DFT results

We ran PET-OMat-S (machine-learned potential) on MnPt3Fe4 in Pmmm, no. 47 and found that its bulk elastic modulus is 54 GPa.
We ran MACE-MPA-0 (machine-learned potential) on SrFeAl2 in Cmcm (remark: not the ground state) and found that its minimum optical phonon frequency ω_min at the Γ point (imaginary modes negative) is 83.21 cm-1.
We ran DFT (r2SCAN) on MgIrLi2 in F-43m and found that its heat of formation is -0.14 eV per atom.
When Cu4Al in P213 (+2% biaxial strain in the (001) plane) is calculated with DFT (r2SCAN), the cell volume per atom is 12.4 Å^3/atom.